Simulation summary

| Formula | System | Functional | Mean Ni–N(ammine) distance [Å] | ⟨r(Ni–OH2)⟩ [Å] | no. of H-bonds donated to outer H₂O | Number of H-bonds accepted by the solute from the outer waters |
|---|---|---|---|---|---|---|
| aqueous [Ni(NH3)(H2O)5]²⁺ | octahedral, triplet | B3LYP-D4/C-PCM with 12 explicit outer waters | 2.078 | 2.118 | 9 | 3 |
| aqueous [Ni(NH3)4(H2O)2]²⁺ | octahedral, triplet | B3LYP-D4/C-PCM with 12 explicit outer waters | 2.118 | 2.194 | 7 | 2 |